First-principles data

Calculations on P-4m2 Ga2AsP(112) [zincblende (110)] on R-3m RbSmO2(10-14) with r2SCAN+rVV10 with HSE06 band edges (remark: 4f levels left out) yield a VBO (Ga<sub>2</sub>AsP relative to RbSmO<sub>2</sub>) of 1.47 eV and a CBO (Ga<sub>2</sub>AsP relative to RbSmO<sub>2</sub>) of -1.66 eV.

Calculations on Ga<sub>4</sub>GeO<sub>8</sub>(001) (C2/m) on CaPtO<sub>3</sub>(011) (Cmcm) with r2SCAN+rVV10 with HSE06 band edges yield a VBO (Ga<sub>4</sub>GeO<sub>8</sub> relative to CaPtO<sub>3</sub>) of -1.30 eV and a CBO (Ga<sub>4</sub>GeO<sub>8</sub> relative to CaPtO<sub>3</sub>) of -0.16 eV.

With r2SCAN+rVV10 with HSE06 band edges, we obtain for GeTe(11-20) (R3m) on Au<sub>2</sub>O<sub>3</sub>(010) (Fdd2) a VBO (GeTe relative to Au<sub>2</sub>O<sub>3</sub>) of 1.52 eV and a CBO (GeTe relative to Au<sub>2</sub>O<sub>3</sub>) of -0.28 eV.

Calculations on CuInTe<sub>2</sub>(110) (I-42d) on AgI(110) (F-43m) with DFT-HSE06 (remark: not checked against measurements) yield a VBO (CuInTe<sub>2</sub> relative to AgI) of 0.87 eV and a CBO (CuInTe<sub>2</sub> relative to AgI) of -0.57 eV.

Calculations on Fddd Ag2SeO4(011) on Pnma LaYO3(100) with r2SCAN+rVV10 with HSE06 band edges yield a VBO (Ag<sub>2</sub>SeO<sub>4</sub> relative to LaYO<sub>3</sub>) of -0.35 eV and a CBO (Ag<sub>2</sub>SeO<sub>4</sub> relative to LaYO<sub>3</sub>) of -4.67 eV.

With r2SCAN+rVV10 with HSE06 band edges, we obtain for I4/mmm Ca4As2O(001) on C2/c Y2SiO5(10-1) a VBO (Ca<sub>4</sub>As<sub>2</sub>O relative to Y<sub>2</sub>SiO<sub>5</sub>) of 3.91 eV and a CBO (Ca<sub>4</sub>As<sub>2</sub>O relative to Y<sub>2</sub>SiO<sub>5</sub>) of -0.80 eV.

With r2SCAN+rVV10 with HSE06 band edges, we obtain for ZnSb<sub>2</sub>O<sub>6</sub>(101) (P4<sub>2</sub>/mnm) on BeS(110) (F-43m) a VBO (ZnSb<sub>2</sub>O<sub>6</sub> relative to BeS) of -1.95 eV and a CBO (ZnSb<sub>2</sub>O<sub>6</sub> relative to BeS) of -3.22 eV.

Calculations on Sr<sub>3</sub>P<sub>4</sub>(110) (Fdd2) on AlAs(110) (F-43m) with r2SCAN+rVV10 with HSE06 band edges yield a VBO (Sr<sub>3</sub>P<sub>4</sub> relative to AlAs) of 0.54 eV and a CBO (Sr<sub>3</sub>P<sub>4</sub> relative to AlAs) of 0.06 eV.

With r2SCAN+rVV10 with HSE06 band edges, we obtain for P2/c YTaO4(001) on Ia-3 Ho2O3(100) (remark: 4f levels left out) a VBO (YTaO<sub>4</sub> relative to Ho<sub>2</sub>O<sub>3</sub>) of -0.62 eV and a CBO (YTaO<sub>4</sub> relative to Ho<sub>2</sub>O<sub>3</sub>) of -0.52 eV.

Calculations on Dy<sub>2</sub>O<sub>3</sub>(110) (Ia-3) on Lu<sub>2</sub>WO<sub>6</sub>(001) (P2/c) with r2SCAN+rVV10 with HSE06 band edges (remark: 4f levels left out) yield a VBO (Dy<sub>2</sub>O<sub>3</sub> relative to Lu<sub>2</sub>WO<sub>6</sub>) of 0.16 eV and a CBO (Dy<sub>2</sub>O<sub>3</sub> relative to Lu<sub>2</sub>WO<sub>6</sub>) of 0.91 eV.

Calculations on BaTiO<sub>3</sub>(11-20) (R3m) on SrY<sub>2</sub>O<sub>4</sub>(001) (Pnma) with r2SCAN+rVV10 with HSE06 band edges yield a VBO (BaTiO<sub>3</sub> relative to SrY<sub>2</sub>O<sub>4</sub>) of -0.50 eV and a CBO (BaTiO<sub>3</sub> relative to SrY<sub>2</sub>O<sub>4</sub>) of -2.13 eV.

Calculations on HfZrO<sub>4</sub>(001) (P-1) [baddeleyite (001)] on ZrO<sub>2</sub>(001) (P4<sub>2</sub>/nmc) with r2SCAN+rVV10 with HSE06 band edges yield a VBO (HfZrO<sub>4</sub> relative to ZrO<sub>2</sub>) of 0.58 eV and a CBO (HfZrO<sub>4</sub> relative to ZrO<sub>2</sub>) of 0.25 eV.